DFT results

We ran DFT-r2SCAN on an Ta atom inserted into amorphous Ru72B28 (seeded in the largest open-volume sites and relaxed, site-averaged) (remark: not checked against measurements; a learned potential made the glass) and found that its solution energy relative to bulk Ta is -0.35 eV.
We ran optB86b-vdW on r2SCAN geometries on Sb on C's site in TiC in Fm-3m (rich limits set by the pure elements or spontaneous vacancies, ignoring other compounds) (remark: not checked against measurements) and found that its heat of solution of bulk antimony at the Ti-rich limit is 5.54 eV and its heat of solution of bulk antimony at the C-rich limit is 6.41 eV.
When rhenium at an interstitial site (Re(i)) in cobalt silicide CoSi2 in Fm-3m, #225 is calculated with PBEsol on r2SCAN geometries (remark: not checked against measurements), the solution energy of Re relative to bulk Re is 0.44 eV.
When La on Sc's site in ScAl in Pm-3m (rich limits set by the pure elements or spontaneous vacancies, ignoring other compounds) is calculated with optB86b-vdW on r2SCAN geometries (remark: not checked against measurements; may not be converged with the cell's size), the heat of solution of bulk lanthanum at the Sc-rich limit is 0.86 eV and the heat of solution of bulk lanthanum at the Al-rich limit is -0.09 eV.
We ran DFT-r2SCAN on nickel incorporated on the ruthenium sublattice (Ni(Ru)) in Ru-Al compound Ru2Al3 in I4/mmm, #139 (remark: not checked against measurements) and found that its solution energy of Ni relative to bulk Ni and bulk Ru is 0.42 eV.
We ran rev-vdW-DF2 on r2SCAN+rVV10 geometries on one Kr atom in amorphous Zr2Al2O7 (at one cell's lowest site, centred 2.19 Å from the nearest atom of the undisturbed glass, closest contact Kr to O 2.61 Å) (remark: not checked against measurements; a learned potential made the glass; bonds of the glass change) and found that its E_sol (vs. free gas, < 0 if bound) is 2.04 eV.
When vacancy-trapped sulfur in Pt in Fm-3m, #225 (S neighboring 8 Pt, incl. vacancy formation, μ_S from H2S with H2 as product) is calculated with PBEsol on rescaled r2SCAN geometries (remark: not checked against measurements; run without spin, though r2SCAN would give the crystal moments), the energy of solution ΔE_sol (ZPE not included) is 1.23 eV and the solution energy E_sol with r²SCAN ZPE is 1.14 eV.
When beryllium incorporated on the tantalum sublattice (Be(Ta)) in tantalum carbide Ta2C in P-3m1, #164 is calculated with RPBE on r2SCAN geometries (remark: not checked against measurements), the solution energy of Be relative to bulk Be and bulk Ta is 3.22 eV.